NaBe<sub>2</sub>Zn<sub>2</sub>P<sub>3</sub> in R3m, #160, R3m order with 67% unlike pairs
functional: r2SCAN meta-GGA
strong-absorption onset (α = 10 μm⁻¹): 2.295 eV
R(589 nm): 33.00 %
index of refraction at 589 nm: 3.688
optical extinction coefficient at a wavelength of 589 nm: 0.200
index of refraction at 193 nm: 1.424
optical extinction coefficient at a wavelength of 193 nm: 2.744

Pt<sub>5</sub>Al<sub>3</sub> in Pbam, #55
functional: r2SCAN meta-GGA
V/N: 15 Å^3/atom

α-Mg<sub>2</sub>C<sub>3</sub>
functional: rSCAN
V/N: 12 Å^3/atom

CsAlSe<sub>2</sub> in C2/c, #15
functional: SevenNet-l3i5 (machine-learned potential)
Hill shear modulus: 4.96 GPa
Hill-averaged Young's modulus: 12.83 GPa
ν (Hill average): 0.294
speed of sound (longitudinal, polycrystalline): 2.190 km/s
polycrystalline shear wave velocity: 1.183 km/s
Debye temperature from elastic constants: 117.7 K

TiZrO4 in C2/m
functional: v2-sregTM
directional harmonic mean hole mass ⟨1/m<sub>h</sub>*⟩⁻¹: 2.583 mₑ

PdFe<sub>2</sub>CoNi in P4mm, #99
functional: HSE06 hybrid DFT
total magnetic moment per atom: 1.9 μB per atom

YZnAl in Imm2, #44
functional: PET-MAD-S 1.6 (machine-learned potential)
remark: without LO-TO splitting
top zone-centre optical mode: 290 1/cm

CTe2 in Cmce, at 1.5 GPa
functional: vdW-DF-C09
mean density of states in a window of roughly ±0.2 eV centred on E<sub>F</sub>: 0.115 states/eV per atom

AsS<sub>2</sub> in P6<sub>3</sub>/mmc, #194
functional: r2SCAN+D3(BJ)
remark: doubtful: it relaxed to a cell whose proportions differ from the given one's by over 8%
V/N: 19 Å^3/atom

CrMoN<sub>2</sub> in P4/mmm, #123
functional: HSE03
remark: doubtful: the run may have ended in a false, metastable or unconverged electronic or spin state
total magnetic moment per atom: 0.3 μB per atom

MnAgCuAl in F-43m, #216, +2% biaxial strain in the (001) plane, other dimensions held
functional: DFT (PBEsol)
mean nearest-neighbour distance: 2.670 Å
shortest Ag–neighbor distance in the first coordination shell: 2.670 Å
first-shell Ag bond distance (max.): 2.670 Å

Zn7MgSe7Te in P3m1
functional: DFT (PBEsol)
directional harmonic mean hole mass ⟨1/m<sub>h</sub>*⟩⁻¹: 0.291 mₑ

CaMgTa<sub>4</sub>O<sub>10</sub> in Amm2, #38
functional: HSE06 hybrid DFT
formation energy: -2.6 eV per atom

WMoSTe3 in P3m1
functional: HSE06 hybrid DFT
remark: doubtful: it includes the strain energy of another functional's geometry
formation energy: -0.3 eV per atom

Zr2PdCu in P4/mmm
functional: HSE06 hybrid DFT
remark: doubtful: it includes the strain energy of another functional's geometry
formation energy: -0.4 eV per atom

trigonal Se in P3<sub>1</sub>21, #152, +4.5% uniaxial strain along [11-20], other dimensions held
functional: r2SCAN+D3(BJ)
calculated band gap: 1.2 eV
measured: unstrained Se (hexagonal, P3121): band gap 1.74 eV (300 K, direct)